Crystal & Case & Method & Remark & Result \\
\hline
amorphous SiO$_{2}$ with 4.1 OH/nm² & reaction CH3O3S* + H2O → MeSO3H + OH* at a full inhibitor layer of methanesulfonic acid (bound by MeSO3H + OH* → CH3SO3* + H2O; 3.4 per nm²), 10 Pa gas pressure, 1.45 nm² cell & transition-state theory on optB88-vdW//r²SCAN+rVV10 & r2SCAN+rVV10 missed its lab check on layers' densities and losses; one patch of a glass that a learned potential made; the loss may only thin the layer; the slab has a lower form & log10 of the net rate per site in s⁻¹, ignoring competing reactions (150 °C) -4.8; log10 of the net rate per site in s⁻¹, ignoring competing reactions (250 °C) -3.9; log10 of the net rate per site in s⁻¹, ignoring competing reactions (350 °C) -3.3; log10 of the net rate per site in s⁻¹, ignoring competing reactions (450 °C) -2.9 \\
amorphous Si$_{3}$N$_{4}$ with 4.3 NH$_{2}$ and 4.3 NH per 100 Å² of surface & reaction NH2* + EtSH → SEt* + NH3 (EtSH = ethanethiol), 10 Pa gas pressure, 1.16 nm² cell & transition-state theory on optB88-vdW//r²SCAN+rVV10 & r2SCAN+rVV10 missed its lab check on sticking probabilities; its edge-sharing tetrahedra may be unusually reactive; one patch of a glass that a learned potential made; the slab has a lower form & log10 of the net rate per site in s⁻¹, ignoring competing reactions (150 °C) -6.2; log10 of the net rate per site in s⁻¹, ignoring competing reactions (250 °C) -5.1; log10 of the net rate per site in s⁻¹, ignoring competing reactions (350 °C) -4.3; log10 of the net rate per site in s⁻¹, ignoring competing reactions (450 °C) -3.8 \\
clean (110) surface of molybdenum & reaction [C4H9S]* + MoCp2H2 → H* + [C4H9S]MoH(C5H5)2* (MoCp2H2 = bis(cyclopentadienyl)dihydridomolybdenum) at a full inhibitor layer of butanethiol (bound by BuSH → C4H9S* + ½ H2; 5.9 per nm²), less one molecule per cell,, 10 Pa gas pressure, 1.54 nm² cell & transition-state theory on optB88-vdW//r²SCAN+rVV10 & not checked against measurements; from a constrained structure, not a true saddle; the product can fall back, so it assumes a further step that takes 1 s; the top may be a constrained point on the way into the layer; with estimated vibrations & log10 of the net rate per site in s⁻¹, ignoring competing reactions (150 °C) -9.9; log10 of the net rate per site in s⁻¹, ignoring competing reactions (250 °C) -10.8; log10 of the net rate per site in s⁻¹, ignoring competing reactions (350 °C) -11.3 \\
clean (111) surface of copper & reaction [C6H5S]* + HfCl4 → Cl* + [C6H5S]HfCl3 at a full inhibitor layer of benzenethiol (bound by PhSH → C6H5S* + ½ H2; 5.4 per nm²), less one molecule per cell,, 10 Pa gas pressure, 1.48 nm² cell & transition-state theory on optB88-vdW//r²SCAN+rVV10 & not checked against measurements; from a constrained structure, not a true saddle; the products lie above the transition state; the top may be a constrained point on the way into the layer; with estimated vibrations & log10 of the net rate per site in s⁻¹, ignoring competing reactions (150 °C) -9.0; log10 of the net rate per site in s⁻¹, ignoring competing reactions (250 °C) -7.3; log10 of the net rate per site in s⁻¹, ignoring competing reactions (350 °C) -6.1 \\
amorphous Al$_{2}$O$_{3}$ with 7.2 OH/nm² & reaction [C6H5N]H* + Mo(NMe2)4 → [C6H5N]Mo(NMe2)3* + HNMe2 (Mo(NMe2)4 = tetrakis(dimethylamido)molybdenum) at a full inhibitor layer of aniline (bound by aniline + OH* → C6H6N* + H2O; 4.5 per nm²), less one molecule per cell,, 10 Pa gas pressure, 1.11 nm² cell & transition-state theory on r²SCAN+rVV10 & not checked against measurements; an unconfirmed saddle; its electronic state is in doubt; one patch of a glass that a learned potential made; the separated products may be too high; the slab has a lower form; with estimated vibrations & log10 of the net rate per site in s⁻¹, ignoring competing reactions (150 °C) -25.8; log10 of the net rate per site in s⁻¹, ignoring competing reactions (250 °C) -21.9; log10 of the net rate per site in s⁻¹, ignoring competing reactions (350 °C) -19.2 \\
amorphous HfO$_{2}$ with 6.7 OH/nm² & reaction O-H* + Hf(NEtMe)4 → O-Hf(NEtMe)3* + HNEtMe (Hf(NEtMe)4 = tetrakis(ethylmethylamido)hafnium) at a full inhibitor layer of trimethoxy(propyl)silane (bound by Si(nPr)(OMe)3 + H* → SiC5H13O2* + CH4O; 2.5 per nm²), 10 Pa gas pressure, 1.19 nm² cell & transition-state theory on r²SCAN+rVV10 & not checked against measurements; from a constrained structure, not a true saddle; one patch of a glass that a learned potential made; the final products' energy is unknown; with estimated vibrations & log10 of the net rate per site in s⁻¹, ignoring competing reactions (150 °C) -43.0; log10 of the net rate per site in s⁻¹, ignoring competing reactions (250 °C) -36.2; log10 of the net rate per site in s⁻¹, ignoring competing reactions (350 °C) -31.5 \\
bare W(110) & reaction MoCl5 → MoCl4* + Cl* at a full inhibitor layer of pyrrole (bound by pyrrole → C4H4N* + ½ H2; 4.7 per nm²), 1.48 nm² cell, gas at 10 Pa & transition-state theory on r²SCAN+rVV10 & not checked against measurements; each molecule is taken to wait as the bound ion; from a constrained structure, not a true saddle; the adsorbed precursor is ionized, so this holds only at about one per cell; the product can fall back, so it assumes a further step that takes 1 s; the top may be a constrained point on the way into the layer; with estimated vibrations & log10 of the net rate per site in s⁻¹, ignoring competing reactions (250 °C) -11.2; log10 of the net rate per site in s⁻¹, ignoring competing reactions (400 °C) -8.9; log10 of the net rate per site in s⁻¹, ignoring competing reactions (550 °C) -7.5 \\
clean (0001) surface of ruthenium & reaction Hthd → thd* + H* (by O-H scission; Hthd = 2,2,6,6-tetramethyl-3,5-heptanedione (enol)), 10 Pa gas pressure, 1.57 nm² cell & transition-state theory on rev-vdW-DF2//r²SCAN+rVV10 & this method missed its lab check on sticking probabilities; with estimated vibrations & log10 of the net rate per site in s⁻¹, ignoring competing reactions (150 °C) 4.3; log10 of the net rate per site in s⁻¹, ignoring competing reactions (250 °C) 4.2; log10 of the net rate per site in s⁻¹, ignoring competing reactions (350 °C) 4.2; log10 of the net rate per site in s⁻¹, ignoring competing reactions (450 °C) 4.2 \\
bare TiN(100) & reaction [C4H4N]* + Ru(tmm)(CO)3 → [C4H4N]Ru(tmm)(CO)2* + CO (Ru(tmm)(CO)3 = tricarbonyl(trimethylenemethane)ruthenium) at a full inhibitor layer of pyrrole (bound by pyrrole → C4H4N* + ½ H2; 3.9 per nm²), less one molecule per cell,, 1.78 nm² cell, gas at 10 Pa & transition-state theory on rev-vdW-DF2//r²SCAN+rVV10 & not checked against measurements; an unconfirmed saddle; with estimated vibrations & log10 of the net rate per site in s⁻¹, ignoring competing reactions (150 °C) -10.8; log10 of the net rate per site in s⁻¹, ignoring competing reactions (250 °C) -8.8; log10 of the net rate per site in s⁻¹, ignoring competing reactions (350 °C) -7.5 \\
OH-terminated disordered RuO$_{2}$ layer on Ru(0001) at 3.8 OH/nm², modelling native ruthenium oxide & reaction O-H* + SiMe2(NMe2)2 → O-SiMe2(NMe2)* + HNMe2 (SiMe2(NMe2)2 = bis(dimethylamino)dimethylsilane), 10 Pa gas pressure, 1.57 nm² cell & transition-state theory on r²SCAN+rVV10 & this method missed its lab check on sticking probabilities; a higher saddle may lie on the way; includes a change of the surface's moments; includes a rearrangement of the surface; its electronic state is in doubt; one patch of a glass that a learned potential made; with estimated vibrations & log10 of the net rate per site in s⁻¹, ignoring competing reactions (150 °C) 4.3; log10 of the net rate per site in s⁻¹, ignoring competing reactions (250 °C) 4.3; log10 of the net rate per site in s⁻¹, ignoring competing reactions (350 °C) 4.2; log10 of the net rate per site in s⁻¹, ignoring competing reactions (450 °C) 4.1 \\